Computed values

According to r2SCAN meta-GGA, O₄SeTe (space group No. 20) (remark: doubtful: the cell and its end members may not have kept one structure) has an energy of mixing from TeO2 and SeO2 in the P41212 structure of 15.45 meV/atom.
At the DFT (PBEsol) level, O₈SeTe₃ (space group No. 5) (remark: doubtful: the cell and its end members may not have kept one structure) shows an energy of mixing from TeO2 and SeO2 in the P41212 structure of 2.52 meV/atom.
At the HSE06 hybrid DFT level, TeSe3O8 (space group C2) (remark: doubtful: it includes the strain energy of another functional's geometry) shows an energy of mixing from TeO2 and SeO2 in the P41212 structure of -14.14 meV/atom.